We ran PET-MAD-S 1.6+D3(BJ) (machine-learned potential) on InAlO₃ (R3c) ((112̄0) plane strained biaxially by +4.5%, remaining dimensions unchanged) and found that its energy relative to the unstrained structure is 49.78 meV/atom and its average in-plane normal stress (+ tensile, − compressive) is 15.79 GPa.

We ran PET-MAD-S 1.6 (machine-learned potential) on Y2Ni2SiTe (R3m) (-1% biaxial strain in the (0001) plane) and found that its energy relative to the unstrained structure is 1.751 meV/atom and its average in-plane normal stress (+ tensile, − compressive) is -1.405 GPa.

When LiH (Fm-3m) (+3% uniaxial strain along [110], other dimensions held) is calculated with MACE-MPA-0 (machine-learned potential), the energy relative to the unstrained structure is 2.091 meV/atom and the uniaxial stress σ (positive in tension) is 2.687 GPa.

We ran GFN1-xTB (tight binding) on WMoS2Se2 (P3m1) (-1.5% biaxial strain in the (0001) plane) and found that its energy relative to the unstrained structure is 5.026 meV/atom and its average in-plane normal stress (+ tensile, − compressive) is -3.054 GPa.

When cubic strontium titanium trioxide (Pm3̄m) ((001) plane strained biaxially by -4.5%, remaining dimensions unchanged) is calculated with WC, the energy relative to the unstrained structure is 80.40 meV/atom and the average in-plane normal stress (+ tensile, − compressive) is -27.09 GPa.

When ordered Cd₀.₂Mg₀.₈O (I4̄m2) ((001) in-plane biaxial strain of +0.8%) is calculated with r2SCAN, the energy relative to the unstrained structure is 0.376 meV/atom and the average in-plane normal stress (+ tensile, − compressive) is 0.640 GPa.

We ran PET-OMAD-S (machine-learned potential) on KBiHf₂O₆ (Amm2) ((001) in-plane biaxial strain of +2.4%) and found that its energy relative to the unstrained structure is 14.06 meV/atom and its average in-plane normal stress (+ tensile, − compressive) is 6.568 GPa.

We ran PBEsol on KLaAu₄O₈ (I4̄) ((001) in-plane biaxial strain of +1%) and found that its energy relative to the unstrained structure is 1.069 meV/atom and its average in-plane normal stress (+ tensile, − compressive) is 1.404 GPa.

When Pb₅Sn₂S₅Se₂ (R3m) ((101̄0) plane strained biaxially by +3%, remaining dimensions unchanged) is calculated with PET-OMAD-S (machine-learned potential), the energy relative to the unstrained structure is 15.57 meV/atom and the average in-plane normal stress (+ tensile, − compressive) is 2.751 GPa.

When AgCuCoSn (Pmm2) (under +4.5% shear between [010] and [100]) is calculated with PET-MAD-S 1.6 (machine-learned potential), the energy relative to the unstrained structure is 4.333 meV/atom and the shear stress τ is 2.068 GPa.

When ordered LiTa₀.₅Nb₀.₅O₃ (Pmm2) (under +2.4% shear between [010] and [001]) is calculated with CHGNet 0.3.0 (machine-learned potential), the energy relative to the unstrained structure is 0.608 meV/atom and the shear stress τ is 0.620 GPa.

When CoNi₃Si₈ (C2/m) (under +3.6% shear between [010] and [100]) is calculated with GFN1-xTB (tight binding), the energy relative to the unstrained structure is -6.382 meV/atom and the shear stress τ is 0.338 GPa.

We ran MACE-MPA-0 (machine-learned potential) on tetragonal rutile tin(IV) oxide (uniaxial [001] strain of +0.8%) and found that its energy relative to the unstrained structure is 0.645 meV/atom and its uniaxial stress σ (positive in tension) is 2.046 GPa.

When MnFeCo₃Ni₃ (P4̄m2) ((001) plane strained biaxially by +3.6%, remaining dimensions unchanged) is calculated with MEAM (force field), the energy relative to the unstrained structure is 35.40 meV/atom and the average in-plane normal stress (+ tensile, − compressive) is 12.75 GPa.

We ran PET-OMAD-S (machine-learned potential) on ordered Hf₀.₇₅Zr₀.₂₅O₂ (P4̄2m) ((001) plane strained biaxially by -2.25%, remaining dimensions unchanged) and found that its energy relative to the unstrained structure is 21.47 meV/atom and its average in-plane normal stress (+ tensile, − compressive) is -14.92 GPa.

We ran PET-OMat-S (machine-learned potential) on TiNbTa₂Si₈ (C222) ((010) plane strained biaxially by -3.6%, remaining dimensions unchanged) and found that its energy relative to the unstrained structure is 63.09 meV/atom and its average in-plane normal stress (+ tensile, − compressive) is -21.04 GPa.